Calculated properties

## NbZnGa (100) (P4/nmm, tetragonal), 9.2 Å thick
r2SCAN+SOC results
calculated VBM–CBM gap: 0.0 eV